compound	symmetry	functional	remark	formation energy [eV/atom]
CaCuGa6	P4/mmm	MACE-MPA-0 (machine-learned potential)	-	-0.3
ordered Cd₀.₆Zn₀.₄Te	Imm2, no. 44	rev-vdW-DF2	doubtful: it includes the strain energy of another functional's geometry	-0.4
ordered Ca₂AsCl₀.₅Br₀.₅	P2/m, no. 10	HSE	-	-1.7
Ca₃Zn₃BiP₂H₃	R3, no. 146	r²SCAN	-	-0.7